Computed values

When a top Ni atom (originally bonded to 5 F) carrying 2 CH3 (the surface has 2 F fewer) on NiF₂(110) surface (1.20 nm² cell) is calculated with r2SCAN+rVV10 (remark: includes a rearrangement of the surface), the Bader charge of the Ni atom is 0.77 e, the total Bader charge of the ligands is -0.21 e, the outward displacement of the Ni atom is 0.11 Å, the length of the Ni atom's shortest bond to the surface is 1.97 Å and the number of the Ni atom's remaining bonds to the surface is 2.
We ran LAK on r2SCAN geometries on SiC (polytype 4H, P63mc) with 7.6×10²⁰ cm⁻³ of Ge impurities at 1.56% occupancy of the C sublattice (periodic array of neutral dopants, site beside 4 Si (quasi-cubic), at the undoped r2SCAN lattice, site symmetry 3m, no spin-orbit coupling) (remark: not checked against measurements; another form is close in energy, and other methods may prefer it) and found that its calculated gap between the doped cell's filled and empty bands (at the sampled k-points) is 2.485 eV.
When a Si dangling bond (backed by two O and one Si) near the interface of SiO2 on Si0.75Ge0.25(110) strained to Si (1.4 Å into the amorphous SiO2 from interface 1, total charge 0, reaction: Si-H + H2O → Si-OH + H2) is calculated with r2SCAN + transition-state theory with a kT/h prefactor (remark: one path at one site in one model; not checked against measurements), the log10 of the zero-point-corrected forward rate per second (at 125 °C) is -5.9 and the log10 of the zero-point-corrected forward rate per second (at 400 °C) is 2.0.
When the reaction CH3NH2* → CH2NH2* + H* on Co/Si-terminated CoSi(100) is calculated with RPBE//rev-vdW-DF2, the activation barrier from the adsorbed reactant is 1.23 eV and the energy of the transition state relative to the gas-phase reactant is 0.41 eV.
We ran r2SCAN+rVV10 on a free-standing (110) film of 8 cation layers cut from cubic (fluorite, Fm-3m) CeO2 (with 1 H2O taken up on each face per 42 Å² cell) (remark: this method missed its lab check) and found that its surface energy (mean of both faces, relative to the crystal and free H2O at 0 K) is 0.99 J/m² and its energy change from the bare film (per H2O taken up, negative if favorable) is -1.142 eV.
We ran ωB97X-D3(BJ) on gaseous PCl2Br⁻ (doublet, anion of: bromodichlorophosphine) and found that its Hirshfeld charge on the P atom is 0.07 e, its least positive Hirshfeld charge on one Cl atom is -0.37 e, its most positive Hirshfeld charge on one Cl atom is -0.16 e, its Hirshfeld charge on the Br atom is -0.54 e, its Hirshfeld spin population on the P atom is 0.76 and its lowest Hirshfeld spin population on one Cl atom is 0.08.
We ran r2SCAN+rVV10//rev-vdW-DF2 on α-Ta2C (P-3m1) (remark: not checked against measurements) and found that its harmonic free energy of formation at 200 °C is -0.699 eV/atom, its harmonic free energy of formation at 300 °C is -0.694 eV/atom and its harmonic free energy of formation at 400 °C is -0.689 eV/atom.
We ran HSE06 (relaxed in HSE06) on nitrogen substituting for oxygen in amorphous indium gallium zinc oxide (In:Ga:Zn = 1:1:2) (at an O site originally bonded to Zn at 1.94 Å, Zn at 2.00 Å, In at 2.12 Å, Ga at 2.14 Å) (remark: a learned potential made the glass; not checked against measurements, and a related check on crystals missed; the RPA puts such levels lower in energy; one site in one model) and found that its transition level below conduction band (+1/-1) is 1.36 eV.
We ran scalar-relativistic LDA on a neutral Be atom interacting with a neutral Rh atom in vacuum (lowest electronic state found, relative to the separate atoms) (remark: not checked against measurements) and found that its interaction energy (1.5 Å apart) is -1.842 eV and its interaction energy (1.6 Å apart) is -2.892 eV.
We ran HSE06 on a vacancy of Mg in MgO (Fm-3m) (charge +2, spin 2, about D4h symmetry, nucleus: O with 5 Mg at 2.13 to 2.25 Å, with the most spin, mean of 4 alike) (remark: HSE06, which gave the structure, may spread the hole too far) and found that its isotropic ¹⁷O hyperfine coupling a is -11.2 MHz, its axial ¹⁷O hyperfine coupling b (A∥ = a + 2b) is -28.1 MHz, its quadrupole coupling eQVzz/h of ¹⁷O is -14.2 MHz, its field-gradient asymmetry η is 0.05, its net spin on the atom (in its Voronoi cell) is 0.767 electrons and its net s spin on the atom (in its PAW sphere) is 0.011 electrons.
We ran optB88-vdW//rev-vdW-DF2 on the surface reaction CH₃CH₂I_ads → CH₂CH₂I_ads + H_ads on single-crystal W(110) (remark: not checked against measurements) and found that its reaction energy (each species adsorbed separately) is -0.41 eV.
When the reaction O-H* + MoCl5 → O-MoCl4* + HCl at a full inhibitor layer of butanethiol (bound by BuSH + OH* → C4H9S* + H2O; 3.0 per nm²), less one molecule per cell, on monoclinic ZrO₂(1̄11), hydroxylated (4.5 bridging OH per nm²) (1.33 nm² cell, gas at 10 Pa) is calculated with transition-state theory on rev-vdW-DF2//r2SCAN+rVV10 (remark: not checked against measurements; from a constrained structure, not a true saddle; the true top may be higher; with estimated vibrations), the log10 of the rate constant of the reaction from the adsorbed state in s⁻¹ (400 °C) is 1.9.
When Co on Ga's site in wurtzite GaN (P63mc) is calculated with r2SCAN with HSE06 band edges (remark: this method missed its lab check on levels), the zero phonon line (hole capture at charge -1) is 1.80 eV, the relaxation energy (hole capture at charge -1) is 0.36 eV, the mean phonon energy (hole capture at charge -1) is 77 meV, the lower bound on the Huang Rhys factor (hole capture at charge -1) is 4.6, the classical barrier to nonradiative capture (hole capture at charge -1) is 1.46 eV and the emission width at 300 K (hole capture at charge -1) is 0.41 eV.
We ran r2SCAN-D4//ωB97X-D3(BJ) on the ligand redistribution GeCl₄(g) + Zn(C₂H₅)₂(g) → GeCl₃CH₂CH₃(g) + Zn(C₂H₅)Cl(g) (remark: not checked against measurements) and found that its activation enthalpy at 298 K (from separated reactants, singlet path) is 53.1 kJ/mol.
We ran PBEsol on the band of the antisymmetric Si-C stretch of CH3 bonded to Si (mixed with the rock of CH3 bonded to Si; one mode per cell) at the reacting site after the step N-H* + SiMe3(NMe2) → N-SiMe3* + HNMe2 on (101̄0) face of AlN whose topmost Al atoms each carry one NH₂ and whose topmost N atoms each carry one H (0.9 nm² cell) (remark: not checked against measurements; the product may have lower forms; rough, from few k-points) and found that its infrared intensity (per cell, summed over both in-plane directions) is 0.3 km/mol.
We ran HSE06 on r2SCAN geometries on an H that isn't a hydroxyl's at an O vacancy holding one H (charge 0; with one electron trapped on metals) in amorphous phase of In-Ga-Zn-O with 1:3:6 cation stoichiometry (remark: not checked against measurements; a learned potential made the glass; such forms are almost never the stable ones; some sites may ionize in a larger cell) and found that its isotropic ¹H hyperfine coupling (mean over 14 sites) is 69 MHz, its isotropic ¹H hyperfine coupling (lowest of 14 sites) is 2 MHz, its isotropic ¹H hyperfine coupling (highest of 14 sites) is 217 MHz, its scatter (1σ) of the isotropic ¹H hyperfine coupling (over 14 sites) is 77 MHz, its isotropic ¹H hyperfine coupling (mean over the 5 sites where it's bonded to 1 Ga and 1 Zn) is 63 MHz and its isotropic ¹H hyperfine coupling (mean over the 3 sites where it's bonded to 1 Ga and 2 Zn) is 70 MHz.